First-principles data

formula; theory; remark; adsorption free energy in the harmonic approximation at 200 °C and 10 Pa [eV]; adsorption free energy in the harmonic approximation at 300 °C and 10 Pa [eV]; adsorption free energy in the harmonic approximation at 400 °C and 10 Pa [eV]
CH3C(CH3)C(CH3)CH3_ads on ruthenium (10-15); rev-vdW-DF2; this method missed its lab check on binding energies; -0.59; -0.30; -0.01
cyclic adsorbate cyclo[C(CH2CH3)CH2CH2CH2CH] on an Ir(211) slab; r2SCAN+rVV10//rev-vdW-DF2; the same calculation in rev-vdW-DF2 missed its lab check on binding energies; -1.44; -1.15; -0.87
MoO2F_ads on molybdenum (110); RPBE//rev-vdW-DF2; the same calculation in rev-vdW-DF2 missed its lab check on binding energies; -2.41; -2.13; -1.85